First-principles data

DFT-r2SCAN run on NiAl (CsCl prototype), Σ3 (112)[11̄0] symmetric tilt grain boundary, Mg on Ni site, one impurity atom per 0.80 nm² (remark: not checked against measurements) finished: segregation energy from a substitutional site in bulk NiAl (negative if bound) (most stable site) = -0.47 eV